{"formula": "FeRhS4", "sg": "P21/c", "case": "(010) surface, 11.0 Å film", "xc": "DFT (PBEsol)", "specific surface energy [J/m2]": 0.8}
{"formula": "BaAg2", "sg": "P6/mmm", "case": "(11-20) surface, 12.0 Å film", "xc": "r2SCAN+SOC", "remark": "doubtful: it includes the strain energy of another functional's geometry", "specific surface energy [J/m2]": 0.7}
{"formula": "Cr1 Ir5", "sg": "P4/mmm, #123", "case": "(110)-oriented surface, 5.7 Å thick layer", "xc": "optB88-vdW", "remark": "doubtful: it includes the strain energy of another functional's geometry", "specific surface energy [J/m2]": 3.4}
{"formula": "Ag3 Te2", "sg": "P-42_1m, #113", "case": "(001)-oriented surface, 10.2 Å thick layer", "xc": "PET-OMAD-S (machine-learned potential)", "specific surface energy [J/m2]": 0.3}
{"formula": "Sr2Ag", "sg": "C2/m", "case": "(001) surface, 15.0 Å film", "xc": "rev-vdW-DF2", "remark": "doubtful: it includes the strain energy of another functional's geometry", "specific surface energy [J/m2]": 0.5}
{"formula": "MgLaCu2", "sg": "P63/mmc", "case": "(10-10) surface, 4.0 Å film", "xc": "DFT (PBEsol)", "specific surface energy [J/m2]": 1.3}
{"formula": "Co1 Hf5 Ru4", "sg": "P4/mmm, #123", "case": "(101)-oriented surface, 9.4 Å thick layer", "xc": "PET-OMat-S (machine-learned potential)", "specific surface energy [J/m2]": 2.4}
{"formula": "V3B4", "sg": "Immm", "case": "(010) surface, 4.5 Å film", "xc": "r2SCAN meta-GGA", "specific surface energy [J/m2]": 4.3}
{"formula": "Ti2NbGe6", "sg": "C222", "case": "(001) surface, 6.7 Å film", "xc": "DFT (PBEsol)", "specific surface energy [J/m2]": 1.8}
{"formula": "Ge2 Mg4 Pd1 Pt1", "sg": "P-6m2, #187", "case": "(11-20)-oriented surface, 6.6 Å thick layer", "xc": "DFT (PBEsol)", "specific surface energy [J/m2]": 1.0}
{"formula": "Ag2 Ba3 Zn4", "sg": "C2/m, #12", "case": "(001)-oriented surface, 8.9 Å thick layer", "xc": "r2SCAN meta-GGA", "specific surface energy [J/m2]": 0.5}
{"formula": "La6 N1 O5", "sg": "C2/m, #12", "case": "(010)-oriented surface, 5.4 Å thick layer", "xc": "BEEF-vdW", "remark": "doubtful: it includes the strain energy of another functional's geometry", "specific surface energy [J/m2]": 1.2}